{"formula": "Ir3 Mo2 Pt1 W2", "sg": "#25", "case": "neutral W monovacancy (V_W), 32-atom cell, from the pure elements", "xc": "PBEsol", "formation energy [eV]": 3.51}
{"formula": "Ge1 O8 Zr3", "sg": "#121", "case": "neutral O interstitial (O_i), 24-atom cell, from the pure elements", "xc": "r²SCAN+D3(BJ)", "formation energy [eV]": 2.26}
{"formula": "Cu7 Ge1", "sg": "#225", "case": "neutral Ge antisite on the Cu site (Ge_Cu) (next to 12 Cu), 32-atom cell, Ge-rich", "xc": "PET-MAD-S 1.6 (machine-learned potential)", "formation energy [eV]": 0.06}
{"formula": "MoAs2 (molybdenum diarsenide)", "sg": "#36", "case": "neutral Mo monovacancy (V_Mo), 36-atom cell, As-rich", "xc": "r²SCAN", "formation energy [eV]": 1.34}
{"formula": "Hf3RhCoCuAl3", "sg": "P-6", "case": "neutral Co-on-Al antisite, 27-atom cell, from the pure elements", "xc": "r²SCAN+rVV10", "remark": "doubtful: it includes the strain energy of another functional's geometry", "formation energy [eV]": 1.09}
{"formula": "Au4 Ca3 In2 Zn2", "sg": "#164", "case": "neutral In antisite on the Au site (In_Au) (8-fold site), 33-atom cell, from the pure elements", "xc": "r²SCAN+SOC", "remark": "doubtful: it includes the strain energy of another functional's geometry", "formation energy [eV]": 0.93}
{"formula": "LaPSe", "sg": "Pnma", "case": "neutral P vacancy, 24-atom cell, from the pure elements", "xc": "MS1", "remark": "doubtful: it includes the strain energy of another functional's geometry", "formation energy [eV]": 0.92}
{"formula": "Mo1 Nb1 S6 W1", "sg": "#156", "case": "neutral Nb antisite on the Mo site (Nb_Mo), 36-atom cell, from the pure elements", "xc": "r²SCAN+SOC", "remark": "doubtful: it includes the strain energy of another functional's geometry", "formation energy [eV]": -0.69}
{"formula": "La2 Mg1 Sn9", "sg": "#123", "case": "neutral Mg antisite on the Sn site (Mg_Sn) (site 2 of 4), 24-atom cell, from the pure elements", "xc": "r²SCAN", "formation energy [eV]": 0.06}
{"formula": "Al5 Ni2 Ta1 Ti2", "sg": "#127", "case": "neutral Ta antisite on the Ni site (Ta_Ni), 40-atom cell, from the pure elements", "xc": "r²SCAN", "formation energy [eV]": 2.81}
{"formula": "Cd4 Hg2 S5 Se1", "sg": "#156", "case": "neutral interstitial H atom (H_i), 36-atom cell, from the pure elements", "xc": "PBEsol", "remark": "doubtful: the cell, or its vacuum, may be too small for this result", "formation energy [eV]": 1.04}
{"formula": "InBi", "sg": "I4/m", "case": "neutral H interstitial, 24-atom cell, In-rich", "xc": "GAM", "remark": "doubtful: it includes the strain energy of another functional's geometry", "formation energy [eV]": 1.08}
{"formula": "Rh3 Sn2 Y1", "sg": "#183", "case": "neutral Sn monovacancy (V_Sn), 36-atom cell, from the pure elements", "xc": "r²SCAN", "formation energy [eV]": 3.34}
{"formula": "C2 Ge1 Hf4 Si1", "sg": "#187", "case": "neutral Hf monovacancy (V_Hf) (site 2 of 2), 32-atom cell, from the pure elements", "xc": "WC", "remark": "doubtful: it includes the strain energy of another functional's geometry", "formation energy [eV]": 4.81}
{"formula": "Ga2 La1 Sc1", "sg": "#123", "case": "neutral Sc monovacancy (V_Sc), 32-atom cell, from the pure elements", "xc": "PBEsol", "formation energy [eV]": 2.00}
{"formula": "Po", "sg": "R-3m", "case": "neutral Po vacancy, 32-atom cell, from the pure elements", "xc": "PET-MAD-S 1.6 (machine-learned potential)", "remark": "doubtful", "formation energy [eV]": 0.29}